First-principles data

compound	symmetry	system	functional	remark	result
RhSe2	Pnma	r2SCAN structure, axes b < c < a	PBEsol + Boltzmann transport with a constant relaxation time	the same calculation in r2SCAN missed its lab check on Hall coefficients for a constant mean free path; it has a gap, or nearly one, in some functional, so may be no metal	ordinary low-field Hall coefficient RH for B ∥ a at 295 K (negative for electrons) -14.7 ×10⁻¹⁰ m³/C; weak-field ordinary Hall coefficient at 295 K with the magnetic field along the b axis -45.0 ×10⁻¹⁰ m³/C; low-field ordinary Hall coefficient RH at 295 K for B ∥ c -27.9 ×10⁻¹⁰ m³/C; directional mean of the ordinary Hall coefficient for ωcτ ≪ 1 at 295 K (RH < 0 for electrons) -29.2 ×10⁻¹⁰ m³/C
Al11La3	#71	r2SCAN-relaxed structure, a < b < c	r2SCAN + SOC + Boltzmann transport with a constant relaxation time	the same calculation in r2SCAN missed its lab check on Hall coefficients for a constant mean free path; the mean Hall coefficient's sign depends on the scattering that is assumed	ordinary low-field Hall coefficient RH for B ∥ a at 295 K (negative for electrons) -2.46 ×10⁻¹⁰ m³/C; weak-field ordinary Hall coefficient at 295 K with the magnetic field along the b axis 1.68 ×10⁻¹⁰ m³/C; low-field ordinary Hall coefficient RH at 295 K for B ∥ c 0.826 ×10⁻¹⁰ m³/C; directional mean of the ordinary Hall coefficient for ωcτ ≪ 1 at 295 K (RH < 0 for electrons) 0.016 ×10⁻¹⁰ m³/C
RhLuGe	#62	r²SCAN meta-GGA geometry, axes labelled c, a, b from longest to shortest	LAK + Boltzmann transport with a constant mean free path	the same calculation in r2SCAN missed its lab check	ordinary low-field Hall coefficient RH for B ∥ a at 295 K (negative for electrons) 3.46 ×10⁻¹⁰ m³/C; weak-field ordinary Hall coefficient at 295 K with the magnetic field along the b axis 2.15 ×10⁻¹⁰ m³/C; low-field ordinary Hall coefficient RH at 295 K for B ∥ c -5.41 ×10⁻¹⁰ m³/C; directional mean of the ordinary Hall coefficient for ωcτ ≪ 1 at 295 K (RH < 0 for electrons) 0.069 ×10⁻¹⁰ m³/C
Co2HfSi2	#139	r2SCAN-relaxed structure	r2SCAN + SOC + Boltzmann transport with a constant mean free path	the same calculation in r2SCAN missed its lab check; a component's sign depends on the scattering that is assumed	ordinary low-field Hall coefficient RH for B ∥ a at 295 K (negative for electrons) 0.430 ×10⁻¹⁰ m³/C; low-field ordinary Hall coefficient RH at 295 K for B ∥ c -0.069 ×10⁻¹⁰ m³/C; directional mean of the ordinary Hall coefficient for ωcτ ≪ 1 at 295 K (RH < 0 for electrons) 0.264 ×10⁻¹⁰ m³/C
Pd2LaGe2	#139	r2SCAN-relaxed structure	HSE06 + Boltzmann transport with a constant relaxation time	the same calculation in r2SCAN missed its lab check on Hall coefficients for a constant mean free path	ordinary low-field Hall coefficient RH for B ∥ a at 295 K (negative for electrons) 1.98 ×10⁻¹⁰ m³/C; low-field ordinary Hall coefficient RH at 295 K for B ∥ c -1.78 ×10⁻¹⁰ m³/C; directional mean of the ordinary Hall coefficient for ωcτ ≪ 1 at 295 K (RH < 0 for electrons) 0.724 ×10⁻¹⁰ m³/C
PtCoO2	#166	-	r2SCAN + Boltzmann transport with electron-phonon scattering	this method missed its lab check on Hall coefficients for a constant mean free path; so anisotropic that a polycrystal's value can lie far from the mean; numerically unsure, as it hardly conducts in one direction; the functionals disagree on the Hall coefficient's sign	ordinary low-field Hall coefficient RH for B ∥ a at 295 K (negative for electrons) -11.6 ×10⁻¹⁰ m³/C; low-field ordinary Hall coefficient RH at 295 K for B ∥ c -1.80 ×10⁻¹⁰ m³/C; directional mean of the ordinary Hall coefficient for ωcτ ≪ 1 at 295 K (RH < 0 for electrons) -8.35 ×10⁻¹⁰ m³/C
filled β-Mn-type Ni2Mo3N	-	r2SCAN-relaxed structure	r2SCAN + SOC + Boltzmann transport with a constant mean free path	the same calculation in r2SCAN missed its lab check; may not be converged	ordinary Hall coefficient for ωcτ ≪ 1 at 295 K (RH < 0 for electrons) 2.53 ×10⁻¹⁰ m³/C
Ga3Ni2	#164	r2SCAN-relaxed structure	r2SCAN + Boltzmann transport with a constant relaxation time	this method missed its lab check on Hall coefficients for a constant mean free path	ordinary low-field Hall coefficient RH for B ∥ a at 295 K (negative for electrons) 2.63 ×10⁻¹⁰ m³/C; low-field ordinary Hall coefficient RH at 295 K for B ∥ c 3.71 ×10⁻¹⁰ m³/C; directional mean of the ordinary Hall coefficient for ωcτ ≪ 1 at 295 K (RH < 0 for electrons) 2.99 ×10⁻¹⁰ m³/C
La3B2N4	Immm	r2SCAN structure, axes a < b < c	r2SCAN + SOC + Boltzmann transport with a constant relaxation time	the same calculation in r2SCAN missed its lab check on Hall coefficients for a constant mean free path; a component's sign depends on the scattering that is assumed; so anisotropic that a polycrystal's value can lie far from the mean	ordinary low-field Hall coefficient RH for B ∥ a at 295 K (negative for electrons) -16.6 ×10⁻¹⁰ m³/C; weak-field ordinary Hall coefficient at 295 K with the magnetic field along the b axis 7.51 ×10⁻¹⁰ m³/C; low-field ordinary Hall coefficient RH at 295 K for B ∥ c -2.22 ×10⁻¹⁰ m³/C; directional mean of the ordinary Hall coefficient for ωcτ ≪ 1 at 295 K (RH < 0 for electrons) -3.79 ×10⁻¹⁰ m³/C
Pt2MoSi3	#26	r²SCAN geometry, a < c < b setting	PBEsol + Boltzmann transport with a constant relaxation time	the same calculation in r2SCAN missed its lab check on Hall coefficients for a constant mean free path; so anisotropic that a polycrystal's value can lie far from the mean	ordinary low-field Hall coefficient RH for B ∥ a at 295 K (negative for electrons) -5.96 ×10⁻¹⁰ m³/C; weak-field ordinary Hall coefficient at 295 K with the magnetic field along the b axis 1.42 ×10⁻¹⁰ m³/C; low-field ordinary Hall coefficient RH at 295 K for B ∥ c 1.10 ×10⁻¹⁰ m³/C; directional mean of the ordinary Hall coefficient for ωcτ ≪ 1 at 295 K (RH < 0 for electrons) -1.15 ×10⁻¹⁰ m³/C
LaRu4P12	Im-3	r2SCAN structure	r2SCAN + SOC + Boltzmann transport with a constant relaxation time	the same calculation in r2SCAN missed its lab check on Hall coefficients for a constant mean free path	ordinary Hall coefficient for ωcτ ≪ 1 at 295 K (RH < 0 for electrons) 3.72 ×10⁻¹⁰ m³/C
Re3B	Cmcm	r2SCAN structure, axes a < c < b	PBEsol + Boltzmann transport with a constant relaxation time	the same calculation in r2SCAN missed its lab check on Hall coefficients for a constant mean free path; so anisotropic that a polycrystal's value can lie far from the mean	ordinary low-field Hall coefficient RH for B ∥ a at 295 K (negative for electrons) -1.41 ×10⁻¹⁰ m³/C; weak-field ordinary Hall coefficient at 295 K with the magnetic field along the b axis -0.759 ×10⁻¹⁰ m³/C; low-field ordinary Hall coefficient RH at 295 K for B ∥ c -0.811 ×10⁻¹⁰ m³/C; directional mean of the ordinary Hall coefficient for ωcτ ≪ 1 at 295 K (RH < 0 for electrons) -0.992 ×10⁻¹⁰ m³/C
Pb3Pd5	#15	structure relaxed with r2SCAN, axes chosen so that a > b > c	r2SCAN + SOC + Boltzmann transport with a constant mean free path	the same calculation in r2SCAN missed its lab check	directional mean of the ordinary Hall coefficient for ωcτ ≪ 1 at 295 K (RH < 0 for electrons) 1.82 ×10⁻¹⁰ m³/C
Mg3Cd	P63/mmc	r2SCAN structure	PBEsol + Boltzmann transport with a constant relaxation time	the same calculation in r2SCAN missed its lab check on Hall coefficients for a constant mean free path	ordinary low-field Hall coefficient RH for B ∥ a at 295 K (negative for electrons) 1.89 ×10⁻¹⁰ m³/C; low-field ordinary Hall coefficient RH at 295 K for B ∥ c 1.81 ×10⁻¹⁰ m³/C; directional mean of the ordinary Hall coefficient for ωcτ ≪ 1 at 295 K (RH < 0 for electrons) 1.86 ×10⁻¹⁰ m³/C
Al4W	#8	structure optimized with r2SCAN, axes chosen so that b > a > c	PBEsol + Boltzmann transport with a constant relaxation time	the same calculation in r2SCAN missed its lab check on Hall coefficients for a constant mean free path; the mean Hall coefficient's sign depends on the scattering that is assumed; so anisotropic that a polycrystal's value can lie far from the mean	directional mean of the ordinary Hall coefficient for ωcτ ≪ 1 at 295 K (RH < 0 for electrons) -4.79 ×10⁻¹⁰ m³/C
AuNa2	#140	r2SCAN-relaxed structure	HSE06 + Boltzmann transport with a constant relaxation time	the same calculation in r2SCAN missed its lab check on Hall coefficients for a constant mean free path; a component's sign depends on the scattering that is assumed; so anisotropic that a polycrystal's value can lie far from the mean	ordinary low-field Hall coefficient RH for B ∥ a at 295 K (negative for electrons) -1.39 ×10⁻¹⁰ m³/C; low-field ordinary Hall coefficient RH at 295 K for B ∥ c 1.19 ×10⁻¹⁰ m³/C; directional mean of the ordinary Hall coefficient for ωcτ ≪ 1 at 295 K (RH < 0 for electrons) -0.530 ×10⁻¹⁰ m³/C
MoSi2-type ZnTi2	-	r2SCAN-relaxed structure	r2SCAN + Boltzmann transport with a constant relaxation time	this method missed its lab check on Hall coefficients for a constant mean free path	ordinary low-field Hall coefficient RH for B ∥ a at 295 K (negative for electrons) -0.915 ×10⁻¹⁰ m³/C; low-field ordinary Hall coefficient RH at 295 K for B ∥ c -0.875 ×10⁻¹⁰ m³/C; directional mean of the ordinary Hall coefficient for ωcτ ≪ 1 at 295 K (RH < 0 for electrons) -0.902 ×10⁻¹⁰ m³/C
D0a Ni3Nb	-	r²SCAN geometry, a < c < b setting	r2SCAN + Boltzmann transport with a constant relaxation time	this method missed its lab check on Hall coefficients for a constant mean free path; a component's sign depends on the scattering that is assumed; so anisotropic that a polycrystal's value can lie far from the mean	ordinary low-field Hall coefficient RH for B ∥ a at 295 K (negative for electrons) 7.72 ×10⁻¹⁰ m³/C; weak-field ordinary Hall coefficient at 295 K with the magnetic field along the b axis 5.05 ×10⁻¹⁰ m³/C; low-field ordinary Hall coefficient RH at 295 K for B ∥ c 2.53 ×10⁻¹⁰ m³/C; directional mean of the ordinary Hall coefficient for ωcτ ≪ 1 at 295 K (RH < 0 for electrons) 5.10 ×10⁻¹⁰ m³/C
LuNi	Pnma	r2SCAN structure, axes b < c < a	HSE06 + Boltzmann transport with a constant mean free path	the same calculation in r2SCAN missed its lab check; a component's sign depends on the scattering that is assumed; so anisotropic that a polycrystal's value can lie far from the mean	ordinary low-field Hall coefficient RH for B ∥ a at 295 K (negative for electrons) -0.178 ×10⁻¹⁰ m³/C; weak-field ordinary Hall coefficient at 295 K with the magnetic field along the b axis 0.536 ×10⁻¹⁰ m³/C; low-field ordinary Hall coefficient RH at 295 K for B ∥ c 1.20 ×10⁻¹⁰ m³/C; directional mean of the ordinary Hall coefficient for ωcτ ≪ 1 at 295 K (RH < 0 for electrons) 0.519 ×10⁻¹⁰ m³/C
LiPdIn2	Fm-3m	r2SCAN structure	r2SCAN + Boltzmann transport with a constant mean free path	this method missed its lab check	ordinary Hall coefficient for ωcτ ≪ 1 at 295 K (RH < 0 for electrons) 1.67 ×10⁻¹⁰ m³/C
Au4Zr	#62	r²SCAN meta-GGA geometry, axes labelled c, a, b from longest to shortest	HSE06 + Boltzmann transport with a constant mean free path	the same calculation in r2SCAN missed its lab check	ordinary low-field Hall coefficient RH for B ∥ a at 295 K (negative for electrons) -2.68 ×10⁻¹⁰ m³/C; weak-field ordinary Hall coefficient at 295 K with the magnetic field along the b axis -1.04 ×10⁻¹⁰ m³/C; low-field ordinary Hall coefficient RH at 295 K for B ∥ c -0.699 ×10⁻¹⁰ m³/C; directional mean of the ordinary Hall coefficient for ωcτ ≪ 1 at 295 K (RH < 0 for electrons) -1.48 ×10⁻¹⁰ m³/C
Pd2NiTe2	#72	structure optimized with r2SCAN, axes chosen so that b > a > c	r2SCAN + SOC + Boltzmann transport with a constant relaxation time	the same calculation in r2SCAN missed its lab check on Hall coefficients for a constant mean free path; the mean Hall coefficient's sign depends on the scattering that is assumed	ordinary low-field Hall coefficient RH for B ∥ a at 295 K (negative for electrons) 7.27 ×10⁻¹⁰ m³/C; weak-field ordinary Hall coefficient at 295 K with the magnetic field along the b axis -3.41 ×10⁻¹⁰ m³/C; low-field ordinary Hall coefficient RH at 295 K for B ∥ c 0.246 ×10⁻¹⁰ m³/C; directional mean of the ordinary Hall coefficient for ωcτ ≪ 1 at 295 K (RH < 0 for electrons) 1.37 ×10⁻¹⁰ m³/C
orthorhombic WTe2	-	r2SCAN-relaxed structure, a < b < c	r2SCAN + Boltzmann transport with a constant relaxation time	this method missed its lab check on Hall coefficients for a constant mean free path; without dispersion, so weakly bound layers or chains may lie too far apart; its Fermi surface is small, so slight doping could change this greatly; so anisotropic that a polycrystal's value can lie far from the mean	ordinary low-field Hall coefficient RH for B ∥ a at 295 K (negative for electrons) -175 ×10⁻¹⁰ m³/C; weak-field ordinary Hall coefficient at 295 K with the magnetic field along the b axis -202 ×10⁻¹⁰ m³/C; low-field ordinary Hall coefficient RH at 295 K for B ∥ c -170 ×10⁻¹⁰ m³/C; directional mean of the ordinary Hall coefficient for ωcτ ≪ 1 at 295 K (RH < 0 for electrons) -182 ×10⁻¹⁰ m³/C
MgAuGa	P-62m	r2SCAN structure	PBEsol + Boltzmann transport with a constant relaxation time	the same calculation in r2SCAN missed its lab check on Hall coefficients for a constant mean free path; the mean Hall coefficient's sign depends on the scattering that is assumed	ordinary low-field Hall coefficient RH for B ∥ a at 295 K (negative for electrons) 0.890 ×10⁻¹⁰ m³/C; low-field ordinary Hall coefficient RH at 295 K for B ∥ c 2.59 ×10⁻¹⁰ m³/C; directional mean of the ordinary Hall coefficient for ωcτ ≪ 1 at 295 K (RH < 0 for electrons) 1.46 ×10⁻¹⁰ m³/C